formula	symmetry	system	method	result
TiMoN2(11-20) slab	P-6m2	film 8.5 angstroms in thickness	DFT-PBE	density of states within about 0.2 eV of the Fermi energy 0.511 states/eV per atom
HfTi3N4	C2/m	(010) surface, 4.6 Å film	DFT-PBE	density of states within about 0.2 eV of the Fermi energy 0.603 states/eV per atom
Nb4N5(001) slab	I4/m	film 8.6 angstroms in thickness	DFT-PBEsol	density of states within about 0.2 eV of the Fermi energy 0.382 states/eV per atom
Ru2Pt	Immm	-	DFT-PBE	density of states within about 0.2 eV of the Fermi energy 0.845 states/eV per atom; ⟨v_F⟩ 4.702 10⁵ m/s